DFT-r2SCAN predicts that a (10-10)-oriented surface of hafnium iridium carbide Hf3IrC2 (P63/mmc) has a surface formation energy of 1.90 J/m^2. the learned potential PET-MAD, at its own relaxed structure and not DFT's gives the calcium titanium selenide Ca2TiSe4 (P21/m) an equilibrium volume predicted by a machine-learned interatomic potential of 24.96 Å3/atom, a MLFF-predicted E_form after MLFF relaxation of -1.813 eV/atom and an energy relative to competing phases from a machine-learning potential at its own optimized geometries of 77 meV atom⁻¹. DFT-r2SCAN gives the tantalum silicide Ta4Si (P42/m) an enthalpy of formation of -0.26 eV/atom. DFT-r2SCAN predicts that the niobium rhodium boride Nb2Rh2B3 (Pmm2) has an enthalpy of formation of -0.53 eV/atom. r²SCAN+U predicts that usovite-type Ba2CaCoFe2F14 has an enthalpy of formation of -3.35 eV/atom. DFT-r2SCAN predicts that LaNbO3 (Pca21) has a V/N of 14.2 Å3/atom. DFT-r2SCAN predicts that the lithium zinc gallium nitride LiZnGaN2 (P63mc) has an enthalpy of formation of -0.42 eV/atom. DFT-r2SCAN predicts that Al3 N1 O5 Ti1 (P1) has a V/N of 9.1 Å3/atom. DFT-r2SCAN gives Ca4SnO5 (P21/m) a V/N of 15.1 Å3/atom. DFT-r2SCAN predicts that TiMn2Rh intermetallic (P4/mmm) has a V/N of 14.3 Å3/atom. r²SCAN+rVV10 gives MoMnSb2 (P-3m1) a calculated density of 7.63 g/cc, an energy above the convex hull of competing phases of 145 meV atom⁻¹, a cohesive energy Ec of 3.75 eV/atom and a DOS at the Fermi level of 0.44 per eV per atom. r²SCAN+U gives BaLa2MnO6 (Cmc21) a largest atom-resolved magnetic moment of 2.55 μB, a Js of 0.00 T and an energy of the lowest non-ferromagnetic order relative to the ferromagnetic state of -8 meV per magnetic atom. r²SCAN+rVV10 gives a (201)-oriented S1 Sb2 Te2 surface (Pnma) a surface formation energy of 0.22 J/m^2. r²SCAN+rVV10 predicts that Mg2CrBi intermetallic (P2/m) has a largest atom-resolved magnetic moment of 3.17 μB, a Js of 0.12 T and a Fermi-level spin polarization magnitude of 59 %. r²SCAN+DMFT at 600 K with a fixed double counting, paramagnetic gives Co6BeSi12 (Cm) a paramagnetic DMFT band gap of 0.0 eV, a DMFT mass enhancement of 1.19, a γ_DMFT per f.u. of 14.3 mJ/(mol K²), a largest DMFT instantaneous on-site magnetic moment (z component) of 1.29 μB and a largest long-lived local moment of the paramagnet along a single axis from dynamical mean-field theory of 0.18 μB. DFT-r2SCAN predicts that the vanadium gold germanide V2AuGe (I-4m2) has a largest atom-resolved magnetic moment of 2.04 μB, a Js of 0.07 T and a Fermi-level spin polarization magnitude of 30 %. r²SCAN+rVV10 gives Fe1 Ge1 S2 (P21/m) a calculated minimum direct band gap of 0.61 eV. r²SCAN+U predicts that the nickel vanadium oxide Ni3VO5 (P-1) has a magnetic moment per atom of 0.33 μB/atom. r²SCAN+DMFT on the frontier bands at 600 K predicts that the calcium chromium oxide Ca3Cr2O7 (Cmc21) (bands: r2scan, kelvin: 600) has an instantaneous local magnetic moment along one axis from DMFT on the frontier bands of 1.98 μB. r²SCAN+rVV10 gives BiPd2ZrS6 (Pm) a calculated density of 5.40 g/cc, an energy above the convex hull of competing phases of 62 meV atom⁻¹, a cohesive energy Ec of 4.38 eV/atom and a DOS at the Fermi level of 0.04 per eV per atom. DFT-r2SCAN predicts that the thorium protactinium gallium phosphide Th2PaGa2P2 (R-3m) has a V/N of 23.1 Å3/atom. DFT-PBEsol gives the scandium titanium tungsten silicide Sc3TiW6Si8 (P21) an incompressibility of 198 GPa. r²SCAN with spin-orbit coupling gives BeAlAsTe (R3m) a r2SCAN k-linear spin-splitting coefficient at the CBM of 0.00 eV Å, a r2SCAN Rashba fraction of the CBM spin texture of 0.00 % and a valence-band-edge valley splitting calculated with r²SCAN of 0.000 meV. DFT-r2SCAN predicts that the manganese chromium tantalum nitride MnCrTa2N2 (P4mm) has a calculated density of 11.93 g/cc, an energy above the convex hull of competing phases of 119 meV atom⁻¹, a cohesive energy Ec of 6.15 eV/atom and a DOS at the Fermi level of 0.42 per eV per atom.